Simulation summary

GeLi2RaSe4 (space group I-42m) by HSE -> calculated bandgap 2.45 eV